AgPdLa2Ge2 (space group No. 187), Ag-site Au, x_Au = 11.1% by r2SCAN meta-GGA => electronic DOS in a window of about ±0.4 eV centered on the Fermi energy 0.612 states/eV per atom
BaSi2 (space group P6/mmm) by DFT (PBEsol) => electronic DOS in a window of about ±0.4 eV centered on the Fermi energy 0.527 states/eV per atom
SnAgNi2 (space group No. 40), (1 0 0) face, 4.4 Å thick film by DFT-LDA => work function φ 4.83 eV
GeAs2Te4 (space group No. 166), Ge-site Tl, 1/4 substitution by r2SCAN+rVV10 => ΔE_sub -0.07 eV
RbScGeBr6 (space group P312), Ti substituting for Sc, 1 in 6 by r2SCAN+D3(BJ) (remark: doubtful: it includes the strain energy of another functional's geometry) => ΔE_sub 2.28 eV
B20 CoSi, Co-site vanadium, 1/16 substitution by WC (remark: doubtful: the moment doesn't fit the electron count, so bands are partly filled on this k-mesh) => total magnetic moment per cell 2.662 μB, largest on-site spin moment 1.126 μB
Ni3Rh4Ge (space group No. 139) by r2SCAN meta-GGA (remark: doubtful; without LO-TO splitting) => highest optical phonon frequency at Γ 247 cm^-1
Au4Fe, (101) slab, ≈8-Å-thick layer, film plane {551} in the underlying cubic frame, outermost Au exchanged for Ag by DFT-LDA => electronic DOS in a window of about ±0.2 eV centered on the Fermi energy 0.670 states/eV per atom, spin polarisation in the vicinity of the Fermi level -47.14 %, largest on-site spin moment 2.955 μB
Ni2GeO4 (space group No. 141), Ge-site Bi, 1/4 substitution by r2SCAN meta-GGA (remark: doubtful: the moment doesn't fit the electron count, so bands are partly filled on this k-mesh) => total magnetic moment per cell 15.12 μB, largest on-site spin moment 1.633 μB
RuMnCaGe2 (space group No. 119), (1 0 0) face, 8.0 Å thick film by HSE06 hybrid DFT => net magnetization 0.70 μ_B/atom
Pd4Mo (space group No. 87), neutral Pd monovacancy, 30-atom supercell by HSE06 hybrid DFT => electronic DOS in a window of about ±0.4 eV centered on the Fermi energy 0.584 states/eV per atom
Ta2Si (space group No. 62), (1 0 0) face, 16.8 Å thick film by HSE06 hybrid DFT => computed energy band gap 0.00 eV [experimental value: bulk Ta2Si (I4/mcm): band gap = 0 eV (metallic, no gap)]
CrPt2Ni (space group P4/mmm) by HISS => electronic DOS in a window of about ±0.4 eV centered on the Fermi energy 0.473 states/eV per atom, spin polarisation in the vicinity of the Fermi level 20.30 %, largest on-site spin moment 3.614 μB
AlMg2NaS4 (space group No. 121), (1 0 0) face, 9.0 Å thick film by r2SCAN+rVV10 => conduction band minimum below the vacuum level 3.68 eV
Mo2Ti, (110) slab, around 11 angstroms thick, outermost titanium swapped out for niobium by HSE06 hybrid DFT (remark: doubtful) => electronic DOS in a window of about ±0.2 eV centered on the Fermi energy 0.589 states/eV per atom
Ag3AsS4 (space group No. 31), Ag-site Cr (site 2 of 2), 1/12 substitution by r2SCAN meta-GGA => ⟨d_NN⟩ (dopant site, 4-fold coordination) 2.101 Å, per-atom volume change ΔV/V_0 1.056 %
PdTeO3 (space group P21/m), sheet, 1 layer by rVV10 => conduction band minimum below the vacuum level 3.82 eV
Li2O (space group P42/mnm), (001) surface, 9.2 Å film by SCAN => IP 5.12 eV
AlZnNO (space group No. 29), (1 0 0) face, 8.2 Å thick film by HSEsol => IP 6.30 eV
Cs2Te3 (space group No. 71), (1 0 0) face, 4.4 Å thick film by PET-MAD-S 1.6 (machine-learned potential) => surface energy γ 0.12 J/m²
Sn3AuBa2 (space group No. 69) by vdW-DF2 => electronic DOS in a window of about ±0.4 eV centered on the Fermi energy 0.405 states/eV per atom
SnGe4Si9 (space group R3m), neutral Ge vacancy (next to 1 Si and 3 Sn), 42-atom cell, from the pure elements by HSE06 hybrid DFT (remark: doubtful: it includes the strain energy of another functional's geometry) => formation enthalpy 0.96 eV
Ga3AlIn6P2As8 (space group No. 5) by MACE-MPA-0 (machine-learned potential) => incompressibility 59 GPa
Ga8AsN7 (space group Fm-3m) by BLYP => computed energy band gap 0.00 eV
Al2InBAs4 (space group No. 160), (11-20) face, 9.8 Å thick film by DFT (PBEsol) => IP 4.84 eV
AcCN2F (space group P21/m), (010) surface, 10.3 Å film by r2SCAN+SOC => IP 4.63 eV
Sc6P2Te3S (space group No. 2) by DFT-LDA => electronic DOS in a window of about ±0.4 eV centered on the Fermi energy 0.476 states/eV per atom
ZrTaIr2 (space group P4/mmm), (110) surface, 4.2 Å film by HSE06 hybrid DFT => computed energy band gap 0.00 eV
Sr6SiGeO2 (space group Pmn21) by r2SCAN meta-GGA => computed energy band gap 0.62 eV
ZnCu3Ni4 (space group No. 139) by r2SCAN meta-GGA => cell parameter a 3.970 Å, c-axis lattice parameter 11.21 Å
GaNiPt (space group No. 12), (1 1 0) face, 10.2 Å thick film by r2SCAN meta-GGA => work function φ 4.95 eV
Mo2W3Ta2 (space group No. 12), neutral Mo-on-W antisite defect (8-fold site), 28-atom supercell by r2SCAN+SOC => electronic DOS in a window of about ±0.4 eV centered on the Fermi energy 0.517 states/eV per atom